{"formula": "O3Pb2", "sg": "R-3, No. 148", "xc": "r²SCAN", "ε_inf": 5.37, "ionic dielectric constant": 7.39, "index of refraction": 2.32, "double refraction": 0.172, "normal-incidence reflectance below the band gap": 0.158, "optical polarizability [Å³ per formula unit]": 12.6}
{"formula": "Ca3NaO6Ru", "sg": "R-3c, No. 167", "xc": "r2SCAN and HSE06", "ε_inf": 4.33, "ionic dielectric constant": 11.8, "index of refraction": 2.08, "double refraction": 0.072, "normal-incidence reflectance below the band gap": 0.123, "optical polarizability [Å³ per formula unit]": 17.1}